Formula  Case  Functional  Remark  Result
B on Si's site near the interface of SiO2 on Si(001) (model 3)  z = 3.5 Å into Si, with z = 0 at interface 1  HSE06  one site in one model; one charge is only metastable; this method missed its lab check  ε(0/-1) − E_VBM, Si -0.04 eV
freestanding HfO2 membrane with (001) faces and 6 cation layers, derived from the polar oIII polymorph (Pca2_1)  polar c axis, 1 HF adsorbed on each surface per 26 Å² cell, surfaces labeled by the as-cut polarization  HSE06 on r2SCAN+rVV10 geometries  not checked against measurements; the film left that phase as it relaxed, and what it became depends on the search; rough, as the bare film leaves this phase  reaction energy per HF taken up by the bare film (negative if exothermic) -2.245 eV